Calculated properties

Tl3(SeH)4 (space group P-1) / r²SCAN+rVV10 / Bader volume averaged over Tl sites 30.9 Å^3 / Bader volume averaged over H sites 6.8 Å^3 / Bader volume averaged over Se sites 32.9 Å^3
monoclinic C8H12N6O7 (space group P21, No. 4) / r²SCAN+rVV10 / ΔE_hull 349 meV per atom / cohesion energy 4.54 eV atom⁻¹ / density ρ 1.66 g cm⁻³